At the DFT-HSE06 level, ordered In0.4Sc0.2Al0.4N (R3m, no. 160) shows a computed E_gap of 2.22 eV.
At the DFT-r2SCAN level, ordered Mg0.5Zn0.5Pt (P4/mmm, no. 123) shows a ρ of 13.56 g cm⁻³, an average nearest-neighbor distance ⟨dNN⟩ of 2.697 Å, an a-axis length of 4.082 Å, a lattice parameter c of 3.528 Å and an average distance from the Zn site to its 12 nearest neighbors of 2.760 Å.
According to DFT-r2SCAN, Nb2Ru2CN3 (P2/m, no. 10) has an average distance from the Ru site to its 6 nearest neighbors of 2.190 Å.
At the DFT-r2SCAN level, Cd3Mg2SeTe4 (R3m) shows a ρ of 4.859 g cm⁻³, an average nearest-neighbor distance ⟨dNN⟩ of 2.761 Å, an a-axis length of 4.554 Å, a lattice parameter c of 55.66 Å and an average distance from the Mg site to its 4 nearest neighbors of 2.789 Å.